First-principles data

Al2MnGe (space group Cmcm, No. 63)
functional: r²SCAN
logarithmic volume derivative of the magnetic moment: 3.02
bulk modulus of elasticity: 98.9 GPa

Ti4Nb2In (space group C2/m)
functional: r²SCAN
logarithmic volume derivative of the magnetic moment: 1.49
bulk modulus of elasticity: 115 GPa

Sc2MnGa8 (space group P4/mmm)
functional: r²SCAN
logarithmic volume derivative of the magnetic moment: 1.38
bulk modulus of elasticity: 81.8 GPa

HfZrFe2 (space group P4/mmm)
functional: r²SCAN
logarithmic volume derivative of the magnetic moment: 4.10
bulk modulus of elasticity: 137 GPa